Zn4SeS3 (P-43m, #215)
functional: r²SCAN+rVV10
modulus of elasticity in shear: 34 GPa
elastic modulus: 88 GPa

InNb6Te3Se5 (P-6, #174)
functional: r²SCAN+rVV10
modulus of elasticity in shear: 51 GPa
elastic modulus: 127 GPa

hafnium gallium carbide Hf5Ga2C3 (R-3m, #166)
functional: r²SCAN
modulus of elasticity in shear: 122 GPa
elastic modulus: 292 GPa

ZnGaPS (P3m1, #156)
functional: r²SCAN
modulus of elasticity in shear: 46 GPa
elastic modulus: 116 GPa